Calculated properties

Q: What does HSE06 ΔSCF on r2SCAN+rVV10 geometries give for an F atom (bonded to C, and to Hf of the surface) of intact adsorbed hexafluorobutadiene on fluorinated (-111) facet of m-HfO2 (θ_F = 18.3 nm⁻²) (coverage 0.76 per nm²) (remark: its lab check passed, but had no case like this; the surface is metastable, as it has a lower form)?
A: The F 1s BE (vs. E_vac of the adsorbate-free surface, one-point calibration to experiment) is 693.55 eV.

Task: estimate the DFT-PBEsol result for the band of the antisymmetric C-H stretch of CH3 bonded to O (6 modes per cell) at the reacting site before the step O-Hf(OMe)3* + H2O → O-Hf(OH)(OMe)2* + MeOH (earlier: Hf(OMe)4 monomer binds at O-H and loses OMe as MeOH) on low-cristobalite SiO2(101) (single-silanol coverage: 4.9 nm⁻²) (1.6 nm² cell) (remark: not checked against measurements).
Answer: infrared band strength per cell for out-of-plane polarisation 24 km/mol

Task: estimate the r2SCAN + T-matrix and Boltzmann transport result for a Mn-on-Zn substitution (MnZn) in GaInZnO4 (R3m, no. 160) (ordered model, charge +3, 2 unpaired electrons, no free-carrier scattering, 1e20 defects/cm³) (remark: this method missed its lab check on dopants that give free carriers; the defect's scattering is probably a little low; leaves out scattering by the defect's spin or reorientation; the real, disordered material conducts heat much less well).
Answer: average phonon-defect scattering rate at 0.5 THz due to force-constant changes only 0.12 ns⁻¹, average phonon-defect scattering rate at 1 THz due to force-constant changes only 3.3 ns⁻¹, average phonon-defect scattering rate at 1.5 THz due to force-constant changes only 36 ns⁻¹, average phonon-defect scattering rate at 2 THz due to force-constant changes only 190 ns⁻¹, average phonon-defect scattering rate at 3 THz due to force-constant changes only 99 ns⁻¹ and average phonon-defect scattering rate at 4 THz due to force-constant changes only 130 ns⁻¹

Task: estimate the hybrid DFT (HSE06) result for a Cu-on-Ti substitution (CuTi) in rutile TiO2 (P4_2/mnm, no. 136) (net spin 2 μB at charge -1 and 1 μB at charge -2) (remark: depends on the cell's size; from an extrapolated curve; such barriers missed their lab check, and real ones can be far lower).
Answer: classical electron capture barrier at charge -1 from the configuration coordinate diagram 1.34 eV

Task: estimate the PBEsol on HSE06 geometries result for a Si–O defect pair (SiN–ON) in β-Si3N4 (P6_3/m, no. 176) (charge -1, spin 1/2, on the N site with 3 Si at a mean 1.74 Å and the N site with 3 Si at a mean 1.74 Å, about C1 symmetry, nucleus: Si with 3 N at 1.75 to 1.78 Å, with the most spin) (remark: the isotropic part lacks core polarization).
Answer: ²⁹Si isotropic hyperfine coupling constant -971 MHz and silicon-29 dipolar hyperfine coupling constant (A∥ − A_iso)/2 -42.6 MHz

Task: estimate the LAK on r2SCAN geometries result for a Ga atom (neighbours O at 1.80, 1.89 and 1.89 Å; nearest metal In at 2.85 Å; 2.37 Å from the defect) with the most spin in its sphere at an O vacancy holding one H (charge 0; as H on metal; the missing O was bonded to 2 In, 1 Ga and 1 Zn; nearest metals In at 2.0 Å, Zn at 2.2 Å, Ga at 2.4 Å, In at 2.9 Å and Ga at 3.5 Å) in amorphous In-Ga-Zn-O (In:Ga:Zn = 2:3:1) (remark: a learned potential made the glass; it may ionize in a larger cell; this form is never the stable one in HSE06).
Answer: Ns↑ − Ns↓ in the atom's PAW sphere 0.085 electrons, α minus β p-electron population in the atom's PAW sphere 0.101 electrons and on-site d spin population (PAW sphere) 0.014 electrons

Task: estimate the harmonic transition-state theory on rev-vdW-DF2 result for SiH2I2(ads) → SiH2I(ads) + I(ads) over Cp-precovered (1.9 per nm²) Co/Si-terminated CoSi(100) (1.56 nm² cell) (remark: this method missed its lab check on clean surfaces' barriers; the barrier may be too high, as the path starts above the reactants' lowest state).
Answer: 300 °C reverse rate constant per site at unit coverages, log10(k/s⁻¹) 2.2 and log10 of the reactive sticking coefficient at 300 °C, neglecting site blocking by the layer 0.0

Q: What does ωB97M-V/SMD//B3LYP-D4 give for the reaction of HF with Sn(OH)F2–OSn(OH)3 (model compound for SnO2) that cleaves the Sn–O linkage in aqueous solution (3 further explicit waters, etchant at 1 mol/L, a path on which the metal first binds the new group) (remark: this method missed its lab check; includes the metal's uptake of water; the metal may hold too few waters; forms with a further bridge, which can be much lower, were left out)?
A: The reactant-complex free energy at 25 °C, referenced to the free reactants is -116.5 kJ mol⁻¹, the Gibbs free energy of the first transition state (Sn-F bond formation) relative to the separated reactants at 25 °C is -77.4 kJ mol⁻¹, the Gibbs free energy of the intermediate (bond intact, new non-water ligand on the metal) relative to the separated reactants at 25 °C is -164.3 kJ mol⁻¹, the relative free energy of TS2 at 25 °C (Sn-O cleavage, separated reactants taken as zero) is -100.9 kJ mol⁻¹ and the G_rel of the product complex (25 °C, reference: infinitely separated reactants) is -132.2 kJ mol⁻¹.

Q: What does LAK on r2SCAN geometries give for an O atom (bonded to 3 In and 1 Zn; 3.41 Å from the defect) at interstitial H (charge -1; as a hydroxyl; nearest metals In at 2.3 Å, In at 2.5 Å, Zn at 2.5 Å, Zn at 2.6 Å and Zn at 2.7 Å) in amorphous In-Ga-Zn-O (In:Ga:Zn = 2:1:3) (remark: such values missed their lab check; a learned potential made the glass; metals trap two of the electrons, and in HSE06 such forms are almost never as stable as charge +1)?
A: The C_Q (e²qQ/h) of ¹⁷O is -1.82 MHz.

Task: estimate the harmonic transition-state theory on RPBE//rev-vdW-DF2 result for CH3CH2I* dissociation to C2H5* + I* on CH2CHCH2/Rh(111) with 3.0 CH2CHCH2 species/nm² (1.01 nm² cell) (remark: any barrier to entering the layer is left out).
Answer: log10 of the reactive sticking coefficient at 300 °C, neglecting site blocking by the layer -14.0

Task: estimate the optB86b-vdW on r2SCAN geometries result for Al diffusion by exchange with a vacancy in HfC (Fm-3m, no. 225) (on C's site, paired with a vacancy of C) (remark: the same calculation in r2SCAN missed its lab check).
Answer: diffusion activation energy at constant vacancy concentration 2.87 eV

Task: estimate the DFT (r2SCAN) result for H diffusion along the Σ7 (321)[-111] symmetric tilt grain boundary in bcc Mo (remark: this method missed its lab check).
Answer: sum of migration energy along [-111] and any defect formation energy 0.18 eV, sum of migration energy along [1-45] and any defect formation energy 1.00 eV, minimum activation energy over directions, referenced to bulk diffusion 0.00 eV and difference between grain-boundary and bulk activation energies plus segregation energy (lowest-barrier direction) -0.80 eV

Q: What does rev-vdW-DF2 give for gaseous Zn4(C5H9O)4(Et)4 in the saturated vapor over solid Zn4(C5H9O)4(Et)4 (C5H9O has SMILES [O-]CC1CCC1) (molecular crystal, space group I41/a, 2 formula units per primitive cell) (remark: this method missed its lab check on differences between like compounds; melting and decomposition are ignored; this method overstates metal-organics' vapor pressures, on average over tenfold; this functional's sublimation energies depend on the pseudopotentials)?
A: The mole fraction at the temperature giving a vapor pressure of 1 Torr is 0.63.

Q: What does rev-vdW-DF2 give for the reaction AlCl3* → AlCl2* + Cl* on Al-terminated RuAl(100) precovered with 2.5 Me-amd per nm² (1.61 nm² cell, Me-amd: N,N'-dimethylacetamidinate) (remark: the barrier may be too high, as the path starts above the reactants' lowest state; the saddle has no imaginary mode on a rigid slab)?
A: The TS Al···Cl distance (bond cleavage) is 3.19 angstrom, the q_ads(TS), net Bader charge is -0.54 e and the zero-point energy contribution to the forward activation barrier is -0.01 eV.

Q: What does optB88-vdW//rev-vdW-DF2 give for the reaction Ru(hfac)2(CO)2* → Ru(hfac)2(CO)* + CO* on Ru(0001) precovered with 3.8 NH per nm² (1.59 nm² cell, hfac: hexafluoroacetylacetonate) (remark: the same calculation in rev-vdW-DF2 missed its lab check on clean surfaces' barriers; any barrier to entering the layer is left out)?
A: The saddle-point energy with respect to the gaseous reactant is -2.90 eV.

Task: estimate the r2SCAN+rVV10 result for the reaction Br(g) → Br(surface) on clean Nb(110) surface after uptake of 13.0 Br atoms/nm² (0.92 nm² cell) (remark: this method missed its lab check; a rebuilt layer, which a real surface needn't reach).
Answer: avg. reaction energy, zero to current coverage -3.62 eV

Q: What does HSE06 on r2SCAN geometries give for an O atom (bonded to 2 In and 2 Zn; 3.89 Å from the defect) at interstitial H (charge -1; as a hydroxyl; nearest metals In at 2.5 Å, In at 2.7 Å, In at 2.8 Å, In at 2.8 Å and In at 3.1 Å) in amorphous In-Zn oxide (In:Zn = 1:1) (remark: such values missed their lab check; a learned potential made the glass; it may ionize in a larger cell; metals trap two of the electrons, and in HSE06 such forms are almost never as stable as charge +1)?
A: The C_Q (e²qQ/h) of ¹⁷O is -2.19 MHz.

Task: estimate the PBE0-D3(BJ) on r2SCAN+rVV10 geometries result for one CO2 molecule in non-crystalline TiSi2O6 (at one cell's bottleneck, in a ring of 7 Si and 7 O atoms, centred 1.74 Å from the nearest atom of the undisturbed glass, closest contact C to O 2.56 Å) (remark: not checked against measurements; a learned potential made the glass; for the intact gas, which may also react with the glass).
Answer: permeation energy barrier ΔE_perm (top of the easiest pathway through the glass, with the free gas as zero) 1.03 eV and migration barrier from the lowest-energy site to the highest saddle point on the most favorable path through the glass 1.56 eV

Q: What does DFT (r2SCAN) give for an O atom (bonded to 3 In and 1 Zn; 3.71 Å from the defect) at interstitial H (charge +1; as a hydroxyl; nearest metals Zn at 2.4 Å, Zn at 2.4 Å, Zn at 2.5 Å, Zn at 2.6 Å and In at 2.8 Å) in amorphous oxide of In and Zn in the atomic ratio 1:2 (remark: not checked against measurements; a learned potential made the glass; without the cell's charged background, about 0.2 eV higher per unit of positive charge; with the core hole its sign may differ)?
A: The O 1s binding energy shift without final-state effects, relative to the O average in the defect-free film is 0.52 eV and the change in the atom's initial-state O 1s binding energy on introducing the defect is 0.05 eV.

Q: What does r2SCAN on HSE06 geometries give for a La–Ga defect pair (LaZr–GaHf) in ZrHfO4 (Pc, no. 7) (polar orthorhombic phase, Hf and Zr in alternate (001) planes, charge -1, spin 1/2, about C1 symmetry, nucleus: O with 1 Ga at 1.93 Å, 1 Zr at 2.10 Å, 1 O at 2.13 Å and 1 La at 2.43 Å, 2.13 Å from the atom with the most spin) (remark: this charge is never the stable one; in a test radical the isotropic part was over 25% off the all-electron value)?
A: The Fermi contact hyperfine coupling a_iso of ¹⁷O is -76.9 MHz and the uniaxial hyperfine constant b of the oxygen-17 nucleus (A∥ = a + 2b) is -68.9 MHz.

Q: What does DFT (r2SCAN) give for a Zn atom (bonded to 5 O; 3.78 Å from the defect) at an O vacancy holding one H (charge +1; as H on metal; the missing O was bonded to 1 In and 2 Ga; nearest metals Ga at 1.9 Å, In at 2.1 Å, Ga at 2.4 Å, Zn at 2.8 Å and In at 3.6 Å) in amorphous In-Ga-Zn oxide (In:Ga:Zn = 1:2:1) (remark: not checked against measurements; a learned potential made the glass; without the cell's charged background, about 0.2 eV higher per unit of positive charge; with the core hole its sign may differ)?
A: The Zn 1s binding energy shift without final-state effects, relative to the Zn average in the defect-free film is -0.33 eV and the change in the atom's initial-state Zn 1s binding energy on introducing the defect is 0.09 eV.

Task: estimate the LAK on r2SCAN geometries result for an O atom (bonded to 1 Ga and 2 Zn; 3.84 Å from the defect) at interstitial H (charge -1; as H on metal; nearest metals Zn at 1.7 Å, Zn at 1.8 Å, Zn at 2.8 Å, Zn at 3.3 Å and Zn at 3.4 Å) in amorphous oxide of Ga and Zn in the atomic ratio 1:5 (remark: such values missed their lab check; a learned potential made the glass; usually not the lowest form at this charge).
Answer: C_Q (e²qQ/h) of ¹⁷O 4.81 MHz

Task: estimate the DFT (r2SCAN) result for ScAl3 (Pm-3m, no. 221) (L12 structure, under a constant hydrostatic pressure of 8 GPa, in tension along [111], other stresses relaxed, stress and strain counted from the hydrostatic state).
Answer: transverse strain perpendicular to the loading direction and to [1-10] at 1% tensile strain -0.2 %, transverse strain perpendicular to the loading direction and to [1-10] at 2.5% tensile strain -0.4 %, transverse strain perpendicular to the loading direction and to [1-10] at 5% tensile strain -0.7 %, transverse strain perpendicular to the loading direction and to [1-10] at 7.5% tensile strain -1.0 %, transverse strain perpendicular to the loading direction and to [1-10] at 10% tensile strain -1.2 % and transverse strain perpendicular to the loading direction and to [1-10] at 12.5% tensile strain -1.4 %

Q: What does TASK give for interstitial O in the HfO2/Si(001) interface region (0.9 Å into the amorphous HfO2 from interface 2, the lower (001) face of Si against HfO2, bonded to 1 Hf + 1 Si at charge 0, bonded to 1 Hf + 1 Si at charge -2) (remark: one site in one model; one charge is only metastable; its rebonding leaves an atom further out short of a bond; the same calculation in HSE06 missed its lab check)?
A: The thermodynamic transition level ε(-1/-2) relative to the Si valence band maximum is -0.41 eV.

Task: estimate the DD-PBE0 on HSE06 geometries result for a Zn–C defect pair (ZnGa–CO) in monoclinic Ga2O3 (charge 0, spin 1/2, on the Ga site with 4 O at a mean 1.84 Å and the O site with 3 Ga at a mean 1.87 Å, about C1 symmetry, nucleus: Ga with 4 O at 1.81 to 2.00 Å, 2.85 Å from the atom with the most spin) (remark: the isotropic part lacks core polarization).
Answer: isotropic hyperfine parameter a(⁶⁹Ga) 20.6 MHz and dipolar hyperfine coupling T(⁶⁹Ga) (A∥ = A_iso + 2T) 1.50 MHz

Task: estimate the hybrid DFT (HSE06) result for an O vacancy in amorphous Sn-Zn oxide (Sn:Zn = 1:1) (mean over 4 sites with 1 Sn + 2 Zn around the O site, Fermi level at the conduction band minimum, against ½O2) (remark: a learned potential made the glass; not checked against measurements).
Answer: formation energy in charge state +2 2.73 eV

Q: What does r2SCAN on r2SCAN+rVV10 geometries give for a surface Si atom (bonded to 3 Ge, and to O of the adsorbate; 1.6 Å below the adsorbate-free surface's top heavy atom) beside adsorbed atomic O on bare Si0.5Ge0.5(100), with buckled dimers (p(2×2)) (coverage 0.82 per nm²) (remark: one random arrangement of the alloy; a bond of the surface opens)?
A: The ground-state partial charge on Si from Bader analysis is 1.06 e and the final-state Bader charge of Si, including the core-hole charge is 0.36 e.

Q: What does HSE06 on r2SCAN geometries give for the recoil ejection of GeF from the surface of (100) germanium substrate, originally bare with buckled dimers in a p(2×2) pattern, that has taken up 9.4 × 10¹⁴ F atoms cm⁻² (kick along the outward normal to the group GeF as a whole, which has 2 Ge-Ge and 2 Ge-F bonds to the surface and whose Ge lies 1.73 Å below the highest atom, 1.28 nm² cell at 0 K) (remark: the same calculation in r2SCAN missed its lab check on differences between elements' cohesive energies; may be of another electronic state than r2SCAN's)?
A: The unrelaxed binding energy of GeF (cost of removal as a neutral unit, all atoms fixed) is 5.32 eV.

Q: What does transition-state theory with Eckart tunneling on ωB97M-V//ωB97X-D3(BJ) give for the gas-phase oxidative addition MoHCp(CO)2 + Si2H6 → MoH(SiH3)2Cp(CO)2 (remark: this method missed its lab check on rates; overstated, as the saddle lies below the reactants; may be far slower at low pressure)?
A: The log10 of the per-collision reaction probability at 100 °C in the high-pressure limit is -1.5, the log10 of the per-collision reaction probability at 200 °C in the high-pressure limit is -2.4, the log10 of the per-collision reaction probability at 300 °C in the high-pressure limit is -2.9 and the log10 of the per-collision reaction probability at 400 °C in the high-pressure limit is -3.3.

Task: estimate the r2SCAN+rVV10 result for the band of the C-H stretch of CH3 bonded to N (the higher in wavenumber of 2 such; 2 modes per cell) at the reacting site after the step SiMe2(NMe2)2 → SiMe2(NMe2)* + NMe2* on bare α-Al2O3(0001) (1.4 nm² cell) (remark: other bonds also changed, which the equation doesn't show; the product may have lower forms).
Answer: d_avg of the bonds involved in the stretching mode 1.096 angstrom and longitudinal interatomic force constant (Cartesian IFC) of the bond 28.9 eV/Å²

Q: What does rev-vdW-DF2//r2SCAN+rVV10 give for the etch step (*Si)(*SiH)Si(OH)2 + H2O(g) + NH3(g) → (*SiH)Si(OH)3 + *SiH + NH3(g) (H2O breaking the Si-Si back bond, with NH3 as the proton's relay; once the site has reacted with 1 H2O) on H/Si(110) at a coverage of one H on every top-layer Si atom (1.25 nm² cell) (remark: not checked against measurements)?
A: The combined adsorption energy E_ads of both molecules in the pre-reaction complex (negative if favourable) is -1.00 eV, the E_rxn (non-interacting products minus non-interacting reactants) is -1.44 eV, the reaction energy E_rxn (separated reactants to separated products, best of the sites sampled) is -1.50 eV, the energy of reaction from infinitely separated reactants to surface-bound products prior to desorption is -1.56 eV and the desorption energy of the gas-phase product is 0.12 eV.

Task: estimate the RPBE on rescaled r2SCAN geometries result for a freestanding 1.86-nm-diameter nanowire oriented along the [100] direction of TaAs (I4_1md, no. 109) (54 atoms per repeat, as Ta27As27, 300 K, current along the wire) (remark: not checked against measurements; partly reconstructed from the ideal cut).
Answer: ballistic conductance 7.05 G₀, ballistic conductance per unit cross-sectional area 0.197 ×10¹⁵ S/m², ratio of ballistic conductance per cross-sectional area to that of the bulk 4.86, σ/σ_bulk (same constant τ) 1.96 and ratio of majority-spin to total ballistic conductance 58 %